formula	case	theory	remark	result
Si(110) with a monolayer of H (one on each outermost Si atom)	etch step (*Si)SiF3 + H2O(g) → *SiH + SiF3(OH)(g) (H2O breaking the last Si-Si back bond; once the site has reacted with 2 HF), computational cell spanning 1.25 nm² in the surface plane	HSE06-D3(BJ)//r²SCAN+rVV10 with a ωB97M-V cluster correction	not checked against measurements; may include the relief of strain in an etched pit	reaction energy (from the separated reactants to the separated products) -2.27 eV; reaction energy (from the separated reactants to the adsorbed products, before desorption) -2.60 eV; desorption energy of the gaseous product 0.33 eV
elementary step Mo(PF)F2* + * → MoF2* + PF* on Mo(110)	-	rev-vdW-DF2	this method puts whole depositions too far uphill	reaction energy (each species adsorbed separately) -0.41 eV
the reaction NH3* + F* → NH2* + HF* on Si-terminated C54-TiSi2(111)	-	optB88-vdW//rev-vdW-DF2	not checked against measurements	reaction energy (each species adsorbed separately) 0.90 eV
the reaction Ti(NH3)Br2* → Ti(NH3)Br* + Br* on N/Ti-terminated TiN(100)	-	rev-vdW-DF2	this method puts whole depositions too far uphill	reaction energy (each species adsorbed separately) 1.03 eV
Al(CH3)F* dissociation to AlF* + CH3* on RuAl(100)-Al	-	r²SCAN+rVV10//rev-vdW-DF2	this method puts whole depositions too far uphill	reaction energy (each species adsorbed separately) 0.78 eV
elementary step BHN(C(CH3)(NCH3))(CH3)* → BH* + Me-amd* on the (0001) surface of ruthenium	Me-amd: N,N'-dimethylacetamidinate	rev-vdW-DF2	not checked against measurements	reaction energy (each species adsorbed separately) 0.70 eV
Si2Cl6* → 2 SiCl3* on Si-terminated CoSi2(111)	-	r²SCAN+rVV10//rev-vdW-DF2	not checked against measurements	reaction energy (each species adsorbed separately) -1.92 eV
*IrO(CH2CHCHCH2) → *Ir(CH2CHCHCH2) + *O over Ir(111)	-	r²SCAN+rVV10//rev-vdW-DF2	this method puts whole depositions too far uphill	reaction energy (each species adsorbed separately) 0.09 eV
amorphous WO3 with 4.1 OH/nm² (model of the native oxide on W)	reaction C4H9S* + H2O → BuSH + OH* at a full inhibitor layer of butanethiol (bound by BuSH + OH* → C4H9S* + H2O; 4.1 per nm²), cell footprint 1.46 nm²	rev-vdW-DF2//r²SCAN+rVV10	r2SCAN+rVV10 missed its lab check on layers' densities and losses; one patch of a glass that a learned potential made	reaction energy (from the separated reactants to the adsorbed products) -0.59 eV; reaction energy (from the separated reactants to the separated products) 0.00 eV; desorption energy of the gaseous product 0.59 eV
(10-14) surface of NiCl2	ligand transfer Cl* + Si(CH3)3(NMe2) → NMe2* + SiCl(CH3)3, which hands NMe2 to a top Ni atom (originally bonded to 5 Cl), simulation cell with a 1.44 nm² cross-section parallel to the surface	rev-vdW-DF2//r²SCAN+rVV10	not checked against measurements; its electronic state is in doubt	reaction energy (from the separated reactants to the adsorbed products, before desorption) 0.07 eV
a-Al2O3 with a surface OH coverage of 7.2 per nm²	reaction OH* + CF3COOH → O2CCF3* + H2O, cell footprint 1.11 nm²	r²SCAN+rVV10	not checked against measurements; one patch of a glass that a learned potential made; the slab has a lower form	reaction energy (from the separated reactants to the adsorbed products) -1.42 eV; reaction energy (from the separated reactants to the separated products) 0.01 eV; desorption energy of the gaseous product 1.43 eV
cyclo[CCCH2CHCHCHCH2CH]* → cyclo[CCCH2CHCHCCH2CH]* + H* on Rh(211)	-	r²SCAN+rVV10//rev-vdW-DF2	not checked against measurements; the slab's lower magnetic state isn't used	reaction energy (each species adsorbed separately) 0.33 eV
hydroxylated monoclinic ZrO2(-111) facet bearing 4.5 bridging OH groups per square nanometer	reaction [C6H6N]* + MoCl5 → Cl* + [C6H6N]MoCl4 at a full inhibitor layer of aniline (bound by aniline + OH* → C6H6N* + H2O; 2.3 per nm²), less one molecule per cell,, cell footprint 1.33 nm²	rev-vdW-DF2//r²SCAN+rVV10	not checked against measurements; in the adsorbed product the ligand only bridges to the surface; other bonds change too	reaction energy (from the separated reactants to the adsorbed products) -1.74 eV
otherwise clean GaAs(001)-c(4×4)α	reaction C2H5* → H* + C2H4(g) (β-hydride elimination; the group's β H atom goes to a surface Ga atom that is two bonds from its site) at the two atoms of one dimer (Ga-C2H5 and bare As), dimer located midway along its block, lateral cell area 1.28 nm²	rev-vdW-DF2//r²SCAN+rVV10	not checked against measurements	reaction energy (to the separated products) 1.73 eV; reaction energy (to the adsorbed products, before desorption) 1.24 eV; desorption energy of the gaseous product 0.49 eV
*PF3 → *PF2 + *F on the Co/Si-terminated CoSi(100) facet	-	rev-vdW-DF2	not checked against measurements	reaction energy (each species adsorbed separately) 0.28 eV
formation of SiOC(CH3)(CHC(CH3)(O))* and CH3* from Si(CH3)(OC(CH3)(CHC(CH3)(O)))* on the (0001) surface of cobalt	-	optB88-vdW//rev-vdW-DF2	not checked against measurements	reaction energy (each species adsorbed separately) 0.68 eV
dissociation of adsorbed SiH2Cl into SiH2* and Cl* on Si-terminated TaSi2(10-12)	-	rev-vdW-DF2	not checked against measurements	reaction energy (each species adsorbed separately) -0.43 eV
CH3N(a) → CH3(a) + N(a) on the Si-terminated (112) face of the tetragonal polymorph of WSi2	-	RPBE//rev-vdW-DF2	not checked against measurements	reaction energy (each species adsorbed separately) -0.97 eV
reaction Ir(EtCp)* → Ir* + (EtCp)* on Al/Ir-terminated IrAl(110)	-	RPBE//rev-vdW-DF2	this method puts whole depositions too far uphill	reaction energy (each species adsorbed separately) 1.42 eV
the reaction CH2C* → CH2* + C* on Si-terminated NiSi2(111)	-	r²SCAN+rVV10//rev-vdW-DF2	not checked against measurements	reaction energy (each species adsorbed separately) 1.70 eV
dissociation of adsorbed SiCl3F into adsorbed SiCl3 and adsorbed F on the Ru/Si-terminated (110) surface of CsCl-type RuSi	-	RPBE//rev-vdW-DF2	not checked against measurements	reaction energy (each species adsorbed separately) -0.37 eV
bare W(110)	reaction HfCp2Cl2 → Hf(C5H5)2Cl* + Cl* (HfCp2Cl2 = dichlorobis(cyclopentadienyl)hafnium) at a full inhibitor layer of bis(dimethylamino)dimethylsilane (bound by SiMe2(NMe2)2 → SiC4H12N* + C2H6N*; 1.3 per nm²), 1.48 nm² cell	optB88-vdW//r²SCAN+rVV10	not checked against measurements; a product has no bond to the surface, and might desorb; the inhibitors move aside, over an unknown barrier	reaction energy (from the separated reactants to the adsorbed products) 0.46 eV
a-SiO2 with a surface OH coverage of 4.1 per nm²	reaction O-[C3H9Si]* + MoCp2H2 → O-MoH(C5H5)2* + [C3H9Si]H (MoCp2H2 = bis(cyclopentadienyl)dihydridomolybdenum) at a full inhibitor layer of (dimethylamino)trimethylsilane (bound by SiMe3(NMe2) + H* → SiC3H9* + C2H7N; 2.8 per nm²), less one molecule per cell,, cell footprint 1.45 nm²	ωB97M-V//r²SCAN+rVV10	not checked against measurements; one patch of a glass that a learned potential made; the slab has a lower form	reaction energy (from the separated reactants to the adsorbed products) 0.67 eV; reaction energy (from the separated reactants to the separated products) 1.39 eV
reaction dmap* + HI* → Hdmap* + I* on Ni(111)	Hdmap: 1-dimethylamino-2-propanol, dmap: 1-dimethylamino-2-propoxide	optB88-vdW//rev-vdW-DF2	not checked against measurements	reaction energy (each species adsorbed separately) -1.15 eV
SiOCN (amorphous, 11 at% H, model formula Si40O40N18C10H14)	reaction Si-C + H2 → Si-H + H-C of one molecule with one Si-C bond, at one 1.93 Å bond picked as typical, with the attacked Si bonded to 1 O, 1 N and 2 C, and the leaving C to 4 Si at angles of 102°, 107° and 113° to the bond	r²SCAN+rVV10	this method missed its lab check on reaction energies; the glass is a bond-switching model	reaction energy (from the free gas and the empty glass, negative if favourable) 1.15 eV
SiClI2* → SiI2* + Cl* on the Si-terminated (10-11) surface of hexagonal MoSi2	-	optB88-vdW//rev-vdW-DF2	not checked against measurements; the surface itself rearranges	reaction energy (each species adsorbed separately) -0.70 eV
a-HfO2 with a surface OH coverage of 6.7 per nm²	reaction O-H* + PH2(tBu) → O-PH(tBu)* + H2 (PH2(tBu) = (tert-butyl)phosphine), cell footprint 1.19 nm²	rev-vdW-DF2//r²SCAN+rVV10	not checked against measurements; one patch of a glass that a learned potential made; other bonds change too; the gaseous product is hardly bound there	reaction energy (from the separated reactants to the adsorbed products) 0.71 eV
SrTiO3(001) (tetragonal phase, SrO termination, no adsorbates)	etch step HF(g) → F (on 2 Sr) + H (on 1 O) (HF splitting its H-F bond, starting over Sr and O), simulation cell with a 1.21 nm² cross-section parallel to the surface	rev-vdW-DF2//r²SCAN+rVV10	not checked against measurements	reaction energy (from the separated reactants to the product) -2.16 eV
reaction AlCpI2* → AlI2* + (Cp)* on Al-terminated Al3Ti(110)	-	r²SCAN+rVV10//rev-vdW-DF2	this method puts whole depositions too far uphill	reaction energy (each species adsorbed separately) 0.13 eV
elementary step CH2CHCHCHCHCHCC* + * → CHCHCHCC* + CH2CHCH* on Cu(111)	-	r²SCAN+rVV10//rev-vdW-DF2	not checked against measurements	reaction energy (each species adsorbed separately) 1.12 eV
Al(CH3)I2* dissociation into AlI2* and CH3* on the Al/Sc-terminated Al3Sc(111) surface	-	optB88-vdW//rev-vdW-DF2	this method puts whole depositions too far uphill	reaction energy (each species adsorbed separately) 0.44 eV
hydroxylated (0001) face of hexagonal wurtzite ZnO with OH in bridging positions at 5.6 groups per nm²	reaction HfCl4 → HfCl3* + Cl*, cell footprint 1.08 nm²	optB88-vdW//r²SCAN+rVV10	not checked against measurements; the polar slab has an unscreened field	reaction energy (from the separated reactants to the adsorbed products) -3.25 eV